Formula	Symmetry	Theory	Result
tetragonal LaPdZnSi2	I-4m2, tetragonal	DFT (PBEsol)	C33 200.6 GPa; C44 87.27 GPa; ν_H 0.255; polycrystalline longitudinal sound velocity 5.547 km s⁻¹; speed of sound (shear waves, polycrystal) 3.181 km s⁻¹; elastic Debye temperature θ_D 403.7 K
trigonal LaAl2Si2	P-3m1, trigonal	HISS	lowest optical phonon frequency at Γ (imaginary shown as negative) 139.7 cm^-1
ScMoV4	F-43m	r2SCAN meta-GGA	density of states within about 0.2 eV of the Fermi energy 1.908 states/eV per atom
cubic ScVF6	Fm-3m, cubic	vdW-DF-cx	density of states within about 0.4 eV of the Fermi energy 0.490 states/eV per atom; DOS spin polarization near E_F 100 %; largest atomic spin magnetic moment 1.804 μ_B